## orthorhombic Ga3AlPSb3 (Amm2)
PET-OMat-S (machine-learned potential) results
remark: without LO-TO splitting
highest Γ-point phonon frequency: 336 cm^-1

## monoclinic Cu2PbO2 (copper lead oxide) (C2/c)
PET-MAD-S 1.6 (machine-learned potential) results
remark: without LO-TO splitting
highest Γ-point phonon frequency: 592 cm^-1